Calculated properties

compound	case	method	remark	core-level O 1s binding-energy shift (relative to its element's mean in the defect-free film) [eV]
amorphous InGaZnO4 (a-InGaZnO4)	O atom (of a hydroxyl; neighbours Ga at 1.91 Å (which has 5 O), In at 2.27 Å (6 O), In at 2.57 Å (6 O); H at 0.982 Å; 0.98 Å from the defect) at interstitial H (charge +1; as a hydroxyl; nearest metals Ga at 2.4 Å, In at 2.5 Å, In at 2.7 Å, In at 2.9 Å and In at 3.0 Å)	HSE06 ΔSCF on r2SCAN geometries	a learned potential made the glass; without the cell's charged background, about 0.2 eV higher per unit of positive charge	1.73